* AgSbSe3Sr (P2_1/m, monoclinic): PBEsol (remark: doubtful) direction-averaged hole mass mh (harmonic mean) 0.735 m_e
* Ru2Ti3 (P4/mmm, tetragonal): rMS-RPBEl calculated bandgap 0.00 eV
* Mo15Ta (Pm-3m, cubic), neutral vacancy on the molybdenum sublattice (V_Mo) (site 3 of 4), 32-atom cell, Ta-rich: r²SCAN ΔEf 3.49 eV
* (100) Ba2CrFO3 surface (P4/nmm, tetragonal), 9.8 Å film: HSE06 γ_surf 0.82 J m-2
* Zr2C (dizirconium carbide), (001) slab, about 9 Å thick, with V for the outermost Zr: PBEsol work function 4.03 eV
* Al12Mo (Im-3, cubic), titanium substitutional on aluminum (Ti_Al), 4.17% Ti: r²SCAN a 7.544 Å, ⟨dNN⟩ (dopant site, 11-fold coordination) 2.813 Å, change in average atomic volume 0.331 %
* CrOZr3 (Cmcm, orthorhombic): PET-OMat-S (machine-learned potential) Hill-averaged shear modulus GH 51.18 GPa, polycrystalline Young's modulus (Hill) 131.5 GPa, frequency of the highest optical mode at Γ in the computed cell 402.0 cm⁻¹, Poisson's ratio (Voigt–Reuss–Hill average) 0.285, polycrystalline P-wave velocity 5.166 km/s, transverse acoustic velocity vT in polycrystalline form 2.834 km/s
* ordered Ga0.25Al0.75BN2 (Cm, monoclinic), phosphorus substitutional on nitrogen (P_N) (site 3 of 8), 1 in 16: r²SCAN a 19.63 Å, b 2.891 Å, cell parameter along the c axis 5.065 Å, ⟨dNN⟩ (dopant site, 2-fold coordination) 1.796 Å, change in average atomic volume 5.640 %
* Ru6Si5Zn (C2/m, monoclinic), arsenic substitutional on silicon (As_Si) (site 1 of 3), 1 in 10: r²SCAN a 7.187 Å, b 12.43 Å, cell parameter along the c axis 4.140 Å, ⟨dNN⟩ (dopant site, 8-fold coordination) 2.538 Å, change in average atomic volume 1.136 %
* RhPt2Ga2 (P-3m1), (11-20) surface, 8.2 Å film: HSE06 (remark: doubtful: it includes the strain energy of another functional's geometry) γ_surf 1.62 J m-2
* Bi2GaTa3Zr3 (P-62m, hexagonal): vdW-DF3-opt2 (remark: doubtful: the cell's symmetry or starting geometry may have kept it from a lower structure) DOS near EF (about ±0.4 eV) 0.935 states/eV per atom
* AuZnZr2 (P4/mmm, tetragonal): rev-vdW-DF2 DOS near EF (about ±0.2 eV) 1.007 states/eV per atom, Fermi velocity averaged over the Fermi surface 3.412 10⁵ m/s